Calculated properties

## intermetallic YAgAl (space group P6̄m2), (112̄0) facet, 11.4 Å thick film
r2SCAN results
⟨d_NN⟩: 2.800 angstrom
shortest interatomic distance: 2.622 angstrom

## zirconium titanium oxide (Zr₆Ti₁₂O) (space group R3̄m), (0001) facet, 9.6 Å thick film
r2SCAN results
⟨d_NN⟩: 2.554 angstrom
height difference between the highest and lowest nuclei in the film: 7.199 angstrom
shortest interatomic distance: 2.039 angstrom

## intermetallic WIr₃, film with its surfaces parallel to the (100) planes, ~9 Å thick ({0001} of the parent hexagonal lattice), outermost Ir replaced by Rh
PBEsol results
⟨d_NN⟩: 2.596 angstrom
geometric thickness (center to center of the outermost atoms): 6.508 angstrom
separation between a replacement atom and the closest atom in the rest of the thin film: 2.600 angstrom

## Hf5Te4 (space group I4/m), (110) surface, 22.5 Å film
r2SCAN results
⟨d_NN⟩: 2.902 angstrom
height difference between the highest and lowest nuclei in the film: 20.30 angstrom
shortest interatomic distance: 2.865 angstrom

## silver copper oxide (AgCuO₂) (space group P2₁/c), (001) facet, 4.8 Å thick film
PBEsol results
⟨d_NN⟩: 1.870 angstrom
height difference between the highest and lowest nuclei in the film: 3.643 angstrom
shortest interatomic distance: 1.790 angstrom

## KICl₂ (space group P6₃/mmc), (112̄0) facet, 5.0 Å thick film
r2SCAN results
⟨d_NN⟩: 2.692 angstrom
height difference between the highest and lowest nuclei in the film: 2.879 angstrom
shortest interatomic distance: 2.570 angstrom

## Ga₃NPSb (space group P3m1), (112̄0) facet, 7.5 Å thick film
r2SCAN results
⟨d_NN⟩: 2.179 angstrom
height difference between the highest and lowest nuclei in the film: 7.143 angstrom
shortest interatomic distance: 1.873 angstrom

## scandium indium nitride (ScIn₂N₃) (space group Immm), (010) facet, 9.3 Å thick film
HSE06 results
⟨d_NN⟩: 2.259 angstrom
height difference between the highest and lowest nuclei in the film: 6.947 angstrom
shortest interatomic distance: 2.166 angstrom

## LaIr₂B₂C (space group I4/mmm), (100) facet, 9.6 Å thick film
r2SCAN results
⟨d_NN⟩: 1.930 angstrom
height difference between the highest and lowest nuclei in the film: 7.779 angstrom
shortest interatomic distance: 1.471 angstrom

## intermetallic NbRhAl₂ (space group P4/mmm), (110) facet, 4.1 Å thick film
r2SCAN results
⟨d_NN⟩: 2.562 angstrom
height difference between the highest and lowest nuclei in the film: 2.152 angstrom
shortest interatomic distance: 2.510 angstrom

## titanium tungsten aluminum carbide (Ti₃WAl₂C₂) (space group P3m1), (112̄0) facet, 7.5 Å thick film
r2SCAN results
⟨d_NN⟩: 2.216 angstrom
height difference between the highest and lowest nuclei in the film: 6.135 angstrom
shortest interatomic distance: 1.993 angstrom

## intermetallic TaAuAg (space group P4/nmm), (110) facet, 4.0 Å thick film
r2SCAN results
⟨d_NN⟩: 2.802 angstrom
height difference between the highest and lowest nuclei in the film: 2.105 angstrom
shortest interatomic distance: 2.725 angstrom

## MgCd2HgTe4 (space group P3m1), (11-20) surface, 6.9 Å film
HSE06 results
⟨d_NN⟩: 2.769 angstrom
height difference between the highest and lowest nuclei in the film: 4.986 angstrom
shortest interatomic distance: 2.728 angstrom

## hafnium zirconium vanadium nitride (HfZr₃VN₅) (space group I4mm), (110) facet, 4.5 Å thick film
r2SCAN results
remark: not the ground state
⟨d_NN⟩: 2.153 angstrom
height difference between the highest and lowest nuclei in the film: 2.418 angstrom
shortest interatomic distance: 2.071 angstrom

## ZrNi2In5 (space group I4/mmm), (100) surface, 8.6 Å film
r2SCAN results
⟨d_NN⟩: 2.702 angstrom
height difference between the highest and lowest nuclei in the film: 7.088 angstrom
shortest interatomic distance: 2.495 angstrom

## ZrTiN2 (space group C2/m), (010) surface, 7.8 Å film
r2SCAN results
⟨d_NN⟩: 2.071 angstrom
height difference between the highest and lowest nuclei in the film: 6.343 angstrom
shortest interatomic distance: 1.958 angstrom

## intermetallic La₄YSn₃ (space group I4/mcm), (101) facet, 5.6 Å thick film
r2SCAN results
⟨d_NN⟩: 3.153 angstrom
height difference between the highest and lowest nuclei in the film: 4.164 angstrom
shortest interatomic distance: 3.039 angstrom

## calcium tin oxide (Ca₆Sn₂O) (space group Fm3̄m), (111) facet, 22.5 Å thick film
r2SCAN results
⟨d_NN⟩: 2.637 angstrom
height difference between the highest and lowest nuclei in the film: 19.82 angstrom
shortest interatomic distance: 2.400 angstrom

## intermetallic AgCuAl₃ (space group I4mm), (110) facet, 5.9 Å thick film
r2SCAN results
⟨d_NN⟩: 2.646 angstrom
height difference between the highest and lowest nuclei in the film: 4.090 angstrom
shortest interatomic distance: 2.504 angstrom

## intermetallic Ta₃MnRu₂ (space group P4/mmm), (110) facet, 4.3 Å thick film
r2SCAN results
⟨d_NN⟩: 2.527 angstrom
height difference between the highest and lowest nuclei in the film: 2.166 angstrom
shortest interatomic distance: 2.458 angstrom

## gallium aluminum arsenide (Ga₂AlAs₃) (space group Cc), (010) facet, 3.5 Å thick film
HSE06 results
⟨d_NN⟩: 2.401 angstrom
height difference between the highest and lowest nuclei in the film: 1.780 angstrom
shortest interatomic distance: 2.398 angstrom

## Sc₄InC₂S (space group P6̄m2), (112̄0) facet, 5.0 Å thick film
r2SCAN results
⟨d_NN⟩: 2.317 angstrom
height difference between the highest and lowest nuclei in the film: 4.026 angstrom
shortest interatomic distance: 2.100 angstrom

## Mg2Sc2Ir4B (space group I4/mmm), (101) surface, 9.4 Å film
r2SCAN results
⟨d_NN⟩: 2.277 angstrom
height difference between the highest and lowest nuclei in the film: 8.479 angstrom
shortest interatomic distance: 2.055 angstrom

## Mg3PdIn, (001) film, about 9 Å thick (on the ordered crystal's own axes), with Tl for the outermost In
PBEsol results
⟨d_NN⟩: 2.736 angstrom
geometric thickness (center to center of the outermost atoms): 6.971 angstrom
separation between a replacement atom and the closest atom in the rest of the thin film: 2.997 angstrom

## VOF (space group Pnma), (001) facet, 10.3 Å thick film
HSE06 results
⟨d_NN⟩: 1.946 angstrom
height difference between the highest and lowest nuclei in the film: 9.198 angstrom
shortest interatomic distance: 1.650 angstrom

## intermetallic CoPt₅Cu₄ (space group P4/mmm), (101) facet, 10.8 Å thick film
PBEsol results
remark: doubtful: the cells may differ in a second way, such as a distortion that only some of them made, so their differences needn't come from the stated change
⟨d_NN⟩: 2.534 angstrom
height difference between the highest and lowest nuclei in the film: 10.12 angstrom
shortest interatomic distance: 2.459 angstrom

## platinum bismuth selenide (PtBi₂Se) (space group R3̄m), (112̄0) facet, 7.9 Å thick film
r2SCAN results
⟨d_NN⟩: 2.742 angstrom
height difference between the highest and lowest nuclei in the film: 6.100 angstrom
shortest interatomic distance: 2.665 angstrom

## Hf3Zr3GaSb2 (space group P-62m), (10-10) surface, 19.5 Å film
r2SCAN results
⟨d_NN⟩: 2.833 angstrom
height difference between the highest and lowest nuclei in the film: 17.80 angstrom
shortest interatomic distance: 2.675 angstrom

## rhombohedral Bi2Te3 (space group R-3m), sheet, 2 layers
r2SCAN+D3(BJ) results
⟨d_NN⟩: 3.097 angstrom
geometric thickness (center to center of the outermost atoms): 18.06 angstrom
mean interlayer distance: 10.53 angstrom

## ZrSnS₂Se₂ (space group Pmn2₁), two-dimensional crystal, 3 ML
rVV10 results
⟨d_NN⟩: 2.590 angstrom
geometric thickness (center to center of the outermost atoms): 15.29 angstrom
mean interlayer distance: 6.021 angstrom

## intermetallic CoFe, film with its surfaces parallel to the (110) planes, thickness ≈ 8 Å, Mn substituted for the outermost Fe
PBEsol results
⟨d_NN⟩: 2.377 angstrom
geometric thickness (center to center of the outermost atoms): 6.077 angstrom
separation between a replacement atom and the closest atom in the rest of the thin film: 2.429 angstrom

## intermetallic FeCo₅Ga₆ (space group Immm), (001) facet, 12.0 Å thick film
r2SCAN results
⟨d_NN⟩: 2.429 angstrom
height difference between the highest and lowest nuclei in the film: 10.34 angstrom
shortest interatomic distance: 2.383 angstrom